Computed values

compound	symmetry	system	functional	remark	substitutional energy [eV]
triclinic intermetallic Pt5Cu4	No. 1	substitutional Au impurity at the Cu site (site 1 of 4), 1/16 substitution	WC	doubtful: it includes the strain energy of another functional's geometry	0.4